Simulation summary

r²SCAN gives an O atom (bonded to 1 In, 1 Ga and 1 Zn; 3.28 Å from the defect) at an O vacancy holding one H (charge +1; as H on metal; the missing O was bonded to 1 In, 2 Ga and 1 Zn; nearest metals Ga at 1.9 Å, Zn at 2.1 Å, In at 2.3 Å, Ga at 2.5 Å and Ga at 2.9 Å) in amorphous InGaZnO4 (remark: such values missed their lab check; a learned potential made the glass; the sign means little, as η is near 1) a ¹⁷O quadrupolar coupling constant C_Q of 4.72 MHz and a quadrupolar asymmetry parameter ηQ of 0.94.